CaAuAs (P-6m2, hexagonal) by DFT (r2SCAN) => E_f -1.0 eV atom⁻¹
Ba2CaSb2 (P-3m1, trigonal) by DFT (LDA) => E_f -1.0 eV atom⁻¹
Hg2SiS4 (I-42m, tetragonal) by DFT (LDA) => E_f -0.5 eV atom⁻¹
MnIr2Ga (P4/mmm, tetragonal) by hybrid DFT (HSE06) => E_f -0.5 eV atom⁻¹